Compound	System	Functional	Remark	Fragmentation energy into adsorbed clusters of 3 and 2 atoms [eV]
a 5-atom Ru cluster on bare TiC(100)	lowest form found, unreacted with the surface	PBEsol	the same calculation in r2SCAN+rVV10 missed its lab check; rests on an intact structure that is metastable against reacting with the surface	2.39